Calculations on Ga2Al2NAs3 (space group P-4m2) (lattice parameters set to In2Al2NAs3 values) with DFT-LDA (remark: doubtful: the gap is so narrow that the bands may be crossed or inverted) yield a calculated energy band gap of 0.02 eV. With DFT-LDA, we obtain for Ba5SSe4 (space group Immm) a calculated energy band gap of 1.79 eV. Calculations on Au2SnBi (space group P-6m2) (P-6m2 ordered phase, 50% dissimilar pairs) with PET-OMat-S (machine-learned potential) yield a V/N of 25.2 Å³ per atom. Calculations on PdAgSn6 (space group P-1) with HSE06 hybrid DFT yield a calculated energy band gap of 0.00 eV.